orthorhombic Ge2NbTiO8 [C222] | DFT (PBEsol) | maximum local spin moment 0.236 μ_B
BiI3-type VBr3 | DFT (r2SCAN) | maximum local spin moment 1.847 μ_B
YSc2In2N5 [C2/m], neutral N vacancy (next to 3 In, 1 Sc and 2 Y), 30-atom cell | DFT (r2SCAN) | maximum local spin moment 0.059 μ_B
orthorhombic C [Fmmm], neutral C_i defect, supercell of 24 atoms | HSEsol | maximum local spin moment 0.167 μ_B